{"compound": "Sr2OTe", "space_group": "P4/nmm", "method": "r2SCAN+rVV10", "bulk modulus [GPa]": 49}
{"compound": "ordered SrBr1.6Cl0.4", "space_group": "P4/n, no. 85", "method": "DFT (r2SCAN)", "bulk modulus [GPa]": 29}